With r2SCAN-D4//ωB97X-D3(BJ), we obtain for the process e⁻ + NbF5(OH2) → NbF5⁻ + H2O (DEA, gas phase) (remark: not checked against measurements) a thermodynamic energy threshold E_thr at 0 K of -0.75 eV.